Within r2SCAN, an O atom (bonded to 2 In and 1 Zn; 3.30 Å from the defect) at an O vacancy (charge +2; the missing O was bonded to 2 In and 1 Zn; nearest metals In at 2.2 Å, Ga at 2.4 Å, Zn at 2.7 Å, Ga at 3.0 Å and In at 3.0 Å) in amorphous InGaZnO4 (remark: such values missed their lab check; a learned potential made the glass) is found to have an electric quadrupole coupling constant C_Q of the O-17 nucleus of 3.05 MHz and an electric-field-gradient (EFG) asymmetry η of 0.37.